Computed values

Within HISS, an interface-adjacent O vacancy for o-HfO2(100) on a-SiO2 (4.5 Å into orthorhombic HfO2 from interface 2, site bonded to 3 Hf) (remark: one site in one model; shallow levels aren't counted) is found to have a stable charge state with the Fermi level at the VBM of orthorhombic HfO2 of 2 e and a favored charge state at E_F = E_C of orthorhombic HfO2 of -2 e.